Simulation summary

1. InTi4Hf in Cmmm: r²SCAN mean Bader charge (Hf) 0.21 e, mean Bader charge (Ti) 0.31 e, mean Bader charge (In) -1.45 e
2. ZnBaSiS4 in Fdd2: r2SCAN+rVV10 mean Bader charge (Ba) 1.54 e, mean Bader charge (Zn) 0.96 e, mean Bader charge (Si) 2.70 e, mean Bader charge (S) -1.30 e
3. Rh2Cs3O6 in R-3: r²SCAN mean Bader charge (Cs) 0.87 e, mean Bader charge (Rh) 1.63 e, mean Bader charge (O) -0.98 e
4. MoSn2O6 in P4_2/mnm: r2SCAN+U mean Bader charge (Sn) 2.61 e, mean Bader charge (Mo) 2.43 e, mean Bader charge (O) -1.27 e
5. PbSrLi2O4 in I-42m: r²SCAN mean Bader charge (Li) 0.89 e, mean Bader charge (Sr) 1.60 e, mean Bader charge (Pb) 1.89 e, mean Bader charge (O) -1.32 e
6. NiCa3Sr in P-1: r2SCAN+rVV10 mean Bader charge (Sr) 0.96 e, mean Bader charge (Ca) 0.50 e, mean Bader charge (Ni) -2.45 e
7. GaCo2LaN in Cmcm: r²SCAN mean Bader charge (La) 1.65 e, mean Bader charge (Co) 0.02 e, mean Bader charge (Ga) -0.22 e, mean Bader charge (N) -1.46 e
8. Rb4LaY3Te8 in R-3m: r2SCAN+rVV10 mean Bader charge (Rb) 0.78 e, mean Bader charge (La) 1.75 e, mean Bader charge (Y) 1.89 e, mean Bader charge (Te) -1.32 e
9. NiCaAs2 in P4/nmm: r²SCAN mean Bader charge (Ca) 1.41 e, mean Bader charge (Ni) -0.01 e, mean Bader charge (As) -0.70 e
10. GaCoSc2 in Fm-3m: r²SCAN mean Bader charge (Sc) 1.45 e, mean Bader charge (Co) -1.30 e, mean Bader charge (Ga) -1.60 e
11. CaSbF5 in P2_1/c: r²SCAN mean Bader charge (Ca) 1.72 e, mean Bader charge (Sb) 2.25 e, mean Bader charge (F) -0.79 e
12. Nb3Zr4 in P2_1/m: r²SCAN mean Bader charge (Zr) 0.35 e, mean Bader charge (Nb) -0.46 e